First-principles data

the HfTi3Mn2 (101) surface (No. 123) (8.6 Å film) was studied in DFT (PBEsol), where its net moment equals 0.16 μB per atom.

Within HSE06 hybrid DFT, the Ti4MnSe8 (001) surface (No. 216) (15.5 Å film) is found to have a net moment of 0.54 μB per atom.

Within r2SCAN+D3(BJ), the TiVRuSn (110) surface (No. 216) (4.4 Å film) is found to have a net moment of 0.75 μB per atom.

the Fe3Ir (0001) surface (No. 166) (4.3 Å film) was studied in HSE06 hybrid DFT, where its net moment equals 2.64 μB per atom.

Within r2SCAN meta-GGA, a (100) film of FePt2Ni (about 9 Å thick, with Mn for the outermost Fe) is found to have a net moment of 1.30 μB per atom.

Within SCAN+rVV10, FeCo2B (No. 33) is found to have a net moment of 1.32 μB per atom.

the CrGa2Sb2 (010) surface (No. 72) (5.8 Å film) was studied in r2SCAN meta-GGA, where its net moment equals 0.41 μB per atom.

HoTiGe (No. 129) was studied in HSE12, where its net moment equals 1.77 μB per atom.

Within HSE06 hybrid DFT, the KGeVCl6 (11-20) surface (No. 149) (13.0 Å film) is found to have a net moment of 0.22 μB per atom.

The (110) surface of CoPd3Ni3 (Imm2) (10.6 Å film) was studied in DFT (PBEsol), where its net moment equals 0.74 μB per atom.

Within HSE06 hybrid DFT, the (11-20) surface of NiAgCu4 (P-3m1) (7.8 Å film) is found to have a net moment of 0.14 μB per atom.

Hf2MnFe3 (No. 166) was studied in BEEF-vdW, where its net moment equals 0.94 μB per atom.